Compound	Symmetry	Theory	Remark	Theoretical band gap [eV]	experiment
TcCsH2F8	P-1, No. 2	HSE	-	2.3	-
BeCaNaSi2O6F	P212121, No. 19	HSE	-	7.3	-
LaSc2Ge4	Immm	r²SCAN	-	0.0	-
Y6Te2S	C2/m, No. 12	HSE	-	0.0	-
C15H10N4	P-1, No. 2	HSE	-	1.4	-
Rh2BaGe4S6	Pbca, No. 61	HSE	-	2.1	-
h-tungsten trioxide	P6/mmm, No. 191	HSE	-	1.8	WO3 (hexagonal, P6/mmm): optical gap = 3.17 eV (nanostructure, hydrothermal nanosheet film grown with 20% ethanol, UV-Vis Tauc plot)
lithium calcium fluoride (Li2Ca5F12)	C2/m, No. 12	r²SCAN	-	7.3	-
thallium terbium hafnium selenide (Tl2Tb2HfSe6)	C2/m, No. 12	HSE	4f levels left out	1.7	-
Ba5Mn3O12Cl	P63/m	HSE	-	3.6	-
magnesium indium chromium sulfide (Mg2InCr3S8)	R-3m, No. 166	HSE	-	2.7	-
C18H24N4O8S2	P-1	HSE	-	4.1	-